| Crystal | Space group | System | expt. | Method | Remark | Result |
|---|---|---|---|---|---|---|
| Mg2Zn3Al | R-3m | - | - | PET-OMAD-S (machine-learned potential) | - | E_f -0.10 eV atom⁻¹ |
| tetragonal Hf₃CN₂ | I4/mmm | - | - | PET-OMAD-S (machine-learned potential) | - | stiffness matrix element C44 134.6 GPa; νH 0.228; longitudinal acoustic velocity (polycrystalline average) 5.893 km s⁻¹; speed of sound (shear waves, polycrystal) 3.499 km s⁻¹; Debye temperature (elastic) 508.9 K |
| SrMg2TeO6 | R-3 | - | - | r²SCAN+D4 | - | mean atomic volume 12.6 A^3/atom |
| rhombohedral Ca₂LaP₂ | R-3m | - | - | HSE06+D3(BJ) | without LO-TO splitting | highest optical phonon frequency at Γ 307 cm⁻¹ |
| tetragonal Sc₂RuMg | P4/mmm | at 1.5 gigapascals | - | MS-B86bl | - | mean atomic volume 20.2 A^3/atom |
| orthorhombic La₂CuSi | Pmmm | - | - | DFT-HSE06 | - | E_f -0.38 eV atom⁻¹ |
| HP-bismuth sesquioxide | - | -0.8% equibiaxial strain in (10-10) | unstrained Bi2O3 (P21/c): static permittivity 18.2 (298 K, at 2 MHz) | DFT-PBEsol | - | static dielectric constant ε0 53.2 |
| cubic WSe₃ (tungsten triselenide) | Im-3 | -1% equibiaxial strain in (001) | - | GFN1-xTB (tight binding) | without LO-TO splitting | highest optical phonon frequency at Γ 294 cm⁻¹ |
| trigonal ordered WZr₀.₅Ti₀.₅N₂ | P3m1 | - | - | PET-OMAD-S (machine-learned potential) | - | E_f -1.05 eV atom⁻¹ |
| trigonal Pb₂SnSe₂Te | P-3m1 | (10-10) plane strained biaxially by +4.5%, remaining dimensions unchanged | - | rev-vdW-DF2 | - | E_strain 36.89 meV atom⁻¹; half-trace of the in-plane stress tensor (compression negative) 3.735 GPa |
| Cd3In3P3Se2S | Cm | - | - | DFT-HSE06 | - | computed bandgap 1.40 eV |
| monoclinic LuInO₂F₂ | Pc | - | - | DFT-PBEsol | - | E_f -2.91 eV atom⁻¹ |